Calculated properties

## ordered Ge₀.₁₂₅Si₀.₈₇₅C (F4̄3m, #216)
r²SCAN results
bulk modulus B0: 223 GPa

## Mg₂Ti₃N₂ (P6₃/mmc, #194)
r²SCAN results
bulk modulus B0: 110 GPa

## NaCdAs₇O₁₈ (R3m, #160)
r2SCAN+rVV10 results
bulk modulus B0: 110 GPa

## LiNi₅Sn₃ (P6₃/mcm, #193)
r²SCAN results
bulk modulus B0: 135 GPa

## Li₄BeO₃ (P1̄, #2)
r²SCAN results
bulk modulus B0: 88 GPa

## LiPdH (P4/mmm, #123)
r2SCAN+rVV10 results
bulk modulus B0: 92 GPa

## Ti₄NbC₄ (I4/m, #87)
r²SCAN results
bulk modulus B0: 222 GPa

## TaW₂Mo (P1, #1)
r²SCAN results
bulk modulus B0: 279 GPa